Computed values

According to r²SCAN, from the optical spectrum, BaHg2Tl6 in P-31m (wavelength: 633, thickness: 10) has a Drude plasma frequency of 4.93 eV.
According to PBEsol, from the optical spectrum, AcLiSb2Se in P4/nmm (wavelength: 1064, thickness: 10) has a Drude plasma frequency of 5.23 eV.
At the r²SCAN, from the optical spectrum level, Ti2TlC in P63/mmc (wavelength: 633, thickness: 10) shows a Drude plasma frequency of 3.58 eV.
At the PBEsol, from the optical spectrum level, GaMg2Pd in P63/mmc (wavelength: 633, thickness: 10) shows a Drude plasma frequency of 5.92 eV.
At the r²SCAN, from the optical spectrum level, ullmannite-type PdSSb shows a Drude plasma frequency of 2.42 eV.
At the r²SCAN+rVV10, from the optical spectrum level, Y5C3 in R-3m shows a Drude plasma frequency of 1.72 eV.
According to r²SCAN+rVV10, from the optical spectrum, vanadium dioxide(R) has a Drude plasma frequency of 3.26 eV.
At the r²SCAN, from the optical spectrum level, MgPdPb in F-43m shows a Drude plasma frequency of 7.05 eV.
According to PBEsol, from the optical spectrum, AuNa3 in Cmme (wavelength: 633, thickness: 10) has a Drude plasma frequency of 5.49 eV.
At the r²SCAN+rVV10, from the optical spectrum level, N3NbYZr in P3m1 shows a Drude plasma frequency of 5.66 eV.
At the r²SCAN, from the optical spectrum level, LiSn2 in P4/mmm shows a Drude plasma frequency of 8.65 eV.
According to r²SCAN, from the optical spectrum, B5Nb3Si in P-62m has a Drude plasma frequency of 6.37 eV.